1. W(110), with half a layer of O in threefold hollows (2×1), gain peak (mostly the C-H stretch of CH3 bonded to N; the lower in wavenumber of 2 such) in the infrared difference spectrum (after less before, reacting groups only, field normal to the surface, 20 cm-1 line width) of the step SiMe3(NMe2) → SiMe3* + NMe2*, 1.1 nm² cell: r2SCAN+rVV10 (remark: not checked against measurements; the product may have lower forms) infrared intensity gained (per cell, as that of one line of the same height) 5.0 km/mol